Within HSE06 (partly with r2SCAN force constants) + T-matrix and Boltzmann transport, Clᵢ in diamond (C) (charge -1, no free-carrier scattering, 1e20 defects/cm³) (remark: the same calculation in r2SCAN missed its lab check on dopants that give free carriers; from a small supercell, whose images affect the defect strongly) is found to have a drop in κ_lat at room temperature of 74 % and an added lattice thermal resistivity Δ(1/κ_L) at room temperature of 1.1 m K/kW.

Within r2SCAN + T-matrix and Boltzmann transport, Ca_{In} in bixbyite In₂O₃ (Ia3̄) (C2-symmetric In site, charge -1, no free-carrier scattering, 1e20 defects/cm³) (remark: this method missed its lab check on dopants that give free carriers; the defect's scattering is probably a little low) is found to have a drop in κ_lat at room temperature of 4.4 % and an added lattice thermal resistivity Δ(1/κ_L) at room temperature of 3.4 m K/kW.

Within r2SCAN + T-matrix and Boltzmann transport, Hᵢ in zinc-blende GaP (charge +1, no free-carrier scattering, 1e20 defects/cm³) (remark: this method missed its lab check on dopants that give free carriers; the defect's scattering is probably a little low; rough, as an atom is too loosely held to be harmonic) is found to have a drop in κ_lat at room temperature of 66 % and an added lattice thermal resistivity Δ(1/κ_L) at room temperature of 19 m K/kW.

Within PBEsol (partly with r2SCAN force constants) + T-matrix and Boltzmann transport, F_{P} in zinc-blende BP (F4̄3m) (charge +1, 1 unpaired electron, F relaxed off the site, no free-carrier scattering, 1e20 defects/cm³) (remark: the same calculation in r2SCAN missed its lab check on dopants that give free carriers; leaves out scattering by the defect's spin or reorientation; from a small supercell, whose images affect the defect strongly) is found to have a drop in κ_lat at room temperature of 74 % and an added lattice thermal resistivity Δ(1/κ_L) at room temperature of 5.8 m K/kW.

F_{O} in wurtzite ZnO (charge +1, no free-carrier scattering, 1e20 defects/cm³, averaged over directions) was studied in PBEsol (partly with r2SCAN force constants) + T-matrix and Boltzmann transport (remark: the same calculation in r2SCAN missed its lab check on dopants that give free carriers; the defect's scattering is probably a little low), where its drop in κ_lat at room temperature equals 16 % and its added lattice thermal resistivity Δ(1/κ_L) at room temperature equals 4.2 m K/kW.

C_{B} in cubic BN (F4̄3m) (charge +1, no free-carrier scattering, 1e20 defects/cm³) was studied in HSE06 (partly with r2SCAN force constants) + T-matrix and Boltzmann transport (remark: the same calculation in r2SCAN missed its lab check on dopants that give free carriers; the defect's scattering is probably a little low), where its drop in κ_lat at room temperature equals 6.0 % and its added lattice thermal resistivity Δ(1/κ_L) at room temperature equals 0.070 m K/kW.

P_{Sn} in rutile SnO₂ (charge +1, no free-carrier scattering, 1e20 defects/cm³, averaged over directions) was studied in r2SCAN + T-matrix and Boltzmann transport (remark: this method missed its lab check on dopants that give free carriers; the defect's scattering is probably a little low), where its drop in κ_lat at room temperature equals 24 % and its added lattice thermal resistivity Δ(1/κ_L) at room temperature equals 6.6 m K/kW.

Within r2SCAN + T-matrix and Boltzmann transport, Pt on C's site in 3C-SiC (F-43m) (charge +1, 1 unpaired electron, no free-carrier scattering, 1e20 defects/cm³) (remark: this method missed its lab check on dopants that give free carriers; the defect's scattering is probably a little low; leaves out scattering by the defect's spin or reorientation) is found to have a drop in κ_lat at room temperature of 70 % and an added lattice thermal resistivity Δ(1/κ_L) at room temperature of 4.5 m K/kW.